Simulation summary

When A15 niobium-three-tin (Pm-3n) ((110) biaxial strain, ε = -2%) is calculated with HSE06 (remark: doubtful: the cells may differ in a second way, such as a distortion that only some of them made, so their differences needn't come from the stated change), the density of states within about 0.2 eV of the Fermi level is 0.821 states/eV per atom.